{"compound": "Cu₆Ag₄ZnCd", "space_group": "No. 38", "method": "PBEsol", "remark": "doubtful: the cell and its end members may not have kept one structure", "energy relative to the composition-weighted average of Cu₃Ag₂Zn and Cu₃Ag₂Cd in their Cmmm forms [meV atom⁻¹]": 5.805}
{"compound": "Zn₂SnGeO₆", "space_group": "No. 146", "method": "PBEsol", "electron effective mass [m_0]": 0.20}
{"compound": "NbW₂Mo", "space_group": "No. 216", "method": "r²SCAN+SOC", "electronic density of states near the Fermi level (within about 0.2 eV) [states/eV per atom]": 0.430, "mean Fermi speed [10⁵ m/s]": 7.448}
{"compound": "HgIn₄As₄Se", "space_group": "No. 160", "method": "LDA", "remark": "doubtful: it includes the strain energy of another functional's geometry", "E_f [eV/atom]": -0.24}
{"compound": "In₅AlP₆", "space_group": "No. 146", "method": "PET-OMAD-S (machine-learned potential)", "modulus of rigidity (Hill average) [GPa]": 31.00, "aggregate Young's modulus Y (VRH) [GPa]": 80.59, "elastic stiffness c11 [GPa]": 110.2, "elastic stiffness c12 [GPa]": 50.33, "elastic stiffness c13 [GPa]": 38.40, "elastic stiffness c33 [GPa]": 129.1}
{"compound": "Ir₂CoAl", "space_group": "No. 156", "system": "(11-20) surface, 8.1 Å thin film", "method": "PBEsol", "surface formation energy [J m-2]": 2.61}
{"compound": "Ga₅Al₃PAs₇", "space_group": "No. 1", "method": "HISS", "calculated largest energy gap near the Fermi level [eV]": 2.314, "calculated energy of the lowest unoccupied state relative to the highest occupied state [eV]": 2.314}
{"compound": "Cr₄SnSe₈", "space_group": "No. 166", "system": "neutral Se vacancy (VSe) (site 2 of 2), 26-site supercell", "method": "AM05", "remark": "doubtful: the cells may differ in a second way, such as a distortion that only some of them made, so their differences needn't come from the stated change", "electronic density of states near the Fermi level (within about 0.4 eV) [states/eV per atom]": 0.431, "spin polarization near the Fermi level [%]": 64.07}
{"compound": "Nb₆Mn₅Ru", "space_group": "No. 71", "system": "neutral Nb vacancy (VNb) (next to 6 Mn, 6 Nb and 2 Ru), 24-atom cell, μi = μi(pure element)", "method": "r2SCAN", "formation enthalpy [eV]": 3.49}
{"compound": "As2OS2", "space_group": "P1", "system": "sheet, 1 layer", "method": "PBEsol+D3(BJ)", "calculated direct band gap [eV]": 1.829}
{"compound": "aluminum nitride (AlN)", "space_group": "No. 136", "method": "r2SCAN", "elastic stiffness c44 [GPa]": 111.7, "Poisson's ratio from the Hill-averaged bulk and shear moduli": 0.271, "empirically estimated Vickers hardness [GPa]": 16.33, "longitudinal acoustic velocity (polycrystalline average) [km/s]": 10.46, "polycrystalline transverse sound velocity [km/s]": 5.860, "θD from the mean sound velocity [K]": 878.4, "experimental value": "AlN (P63mc): Poisson's ratio 0.25 (ceramic, 298 K), longitudinal speed of sound 10.4 km/s, transverse speed of sound 6.27 km/s (ceramic, density 3.23 g/cm3); AlN (hexagonal, P63mc): Vickers hardness 1200 kgf/mm², or 11.77 GPa; AlN (wurtzite, P63mc): Debye temperature 950 K (0 K, calorimetric)"}
{"compound": "Sr₂Ag₃Zn₄Sn", "space_group": "No. 21", "system": "substitutional Ga on the Zn site (GaZn) (site 1 of 3), 1/12 substitution", "method": "r2SCAN", "electronic density of states near the Fermi level (within about 0.4 eV) [states/eV per atom]": 0.427}